DFT results

beta-N4Si3, Hg_Si, net spin 1 μB at charge -1 and 0 μB at charge -2
functional: r²SCAN + one-dimensional multiphonon theory with HSE06 coupling
remark: from an extrapolated curve; other routes probably dominate; such values missed their lab check badly, and real capture can be far faster
direct nonradiative multiphonon hole capture cross section at T = 300 K, initial charge state -2: 2.3e-16 cm²